When fluorite-type NpH₂ (+1.6% biaxial strain in the (001) plane) is calculated with DFT-PBEsol (remark: not the ground state), the mean atomic volume is 11 A^3/atom.
We ran TASK on MgZnS2 [Pmc21] (-1.2% uniaxial strain along [010]) and found that its mh* (harmonic average over directions) is 0.827 mₑ.
When Si3GeC2 [Cmc21] (+0.5% uniaxial strain along [100]) is calculated with SCAN+rVV10, the theoretical bandgap energy is 1.3 eV.
When LaGe4C4 [P-6m2] is calculated with DFT-r2SCAN, the electronic density of states near the Fermi level (within about 0.2 eV) is 0.362 states/eV per atom.